Computed values

Task: estimate the optPBE-vdW result for In<sub>4</sub>Ga<sub>3</sub>P<sub>5</sub>As<sub>2</sub> (space group R3m).
Answer: density of states N(E) averaged over approximately E<sub>F</sub> ± 0.4 eV 0.458 states/eV per atom

Task: estimate the HSE06 hybrid DFT result for KBiSn<sub>2</sub>O<sub>6</sub> (space group R3).
Answer: cell volume per atom 13.5 Å³ per atom

Task: estimate the ωB97X result for Ag2CuPO4 (space group P1).
Answer: calculated minimum direct band gap 7.175 eV

Q: What does HSE06+D3(BJ) give for C<sub>3</sub>H<sub>6</sub>Se (space group P2<sub>1</sub>/c)?
A: The calculated bandgap energy is 4.40 eV.

Q: What does r2SCAN meta-GGA give for Mg<sub>4</sub>CuGa (space group I422) (+1.6% biaxial strain in the (110) plane)?
A: The strain perpendicular to the (110) plane is -0.922 %.

Task: estimate the TPSS result for TaNbPtCo<sub>3</sub> (space group R3m) (remark: doubtful: it includes the strain energy of another functional's geometry).
Answer: formation energy per atom -0.23 eV per atom

Task: estimate the DFT (PBEsol) result for Mg<sub>2</sub>Hg<sub>2</sub>Zn<sub>3</sub>CuS<sub>8</sub> (space group Pm) (on the lattice of Mg2Hg2Zn3CdS8).
Answer: 589 nm reflectivity 18.93 %, n(589 nm) 2.502, optical extinction coefficient at a wavelength of 589 nm 0.283, n(193 nm) 2.318 and optical extinction coefficient at a wavelength of 193 nm 1.852

Q: What does MACE-MPA-0 (machine-learned potential) give for Fe<sub>3</sub>Cu<sub>5</sub> (space group P2/m) (at 8 GPa)?
A: The cell volume per atom is 11.5 Å³ per atom.

Task: estimate the rev-vdW-DF2 result for Bi3S4 (space group C2/m).
Answer: cell volume per atom 26.1 Å³ per atom

Q: What does HSE06+D3 give for BiBr<sub>2</sub>I (space group C2/m)?
A: The cell volume per atom is 40.3 Å³ per atom.

Task: estimate the optB88-vdW result for HfTiTa<sub>2</sub>Si<sub>4</sub> (space group Pmmm) (remark: doubtful: it includes the strain energy of another functional's geometry).
Answer: formation energy per atom -0.27 eV per atom

Task: estimate the SOGGA result for MoPd6Au2 (space group C2/m).
Answer: density of states N(E) averaged over approximately E<sub>F</sub> ± 0.2 eV 0.976 states/eV per atom

Task: estimate the PET-OMat-S (machine-learned potential) result for Nb<sub>2</sub>Ni<sub>3</sub> (space group I4/mmm).
Answer: lowest optical phonon frequency at Γ (imaginary shown as negative) 106.5 cm-1

Q: What does DFT (PBEsol) give for GaNbF<sub>8</sub> (space group Cmmm)?
A: The formation energy per atom is -2.82 eV per atom.

Task: estimate the r2SCAN meta-GGA result for Mg<sub>3</sub>BN<sub>3</sub> (space group P4/mmm) (+0.5% uniaxial strain along [001]).
Answer: strain energy per atom 0.194 meV per atom and uniaxial normal stress (compression negative) 1.337 GPa

Task: estimate the PET-OMat-S (machine-learned potential) result for ScSbS (space group P4/nmm).
Answer: lowest optical phonon frequency at Γ (imaginary shown as negative) 51.59 cm-1